{"compound": "ordered RbMo₀.₅W₀.₅Br₆", "space_group": "R3̄m", "method": "LDA", "remark": "doubtful: it includes the strain energy of another functional's geometry", "energy relative to the composition-weighted average of RbWBr₆ and RbMoBr₆ in their R3̄m forms [meV per atom]": -6.090}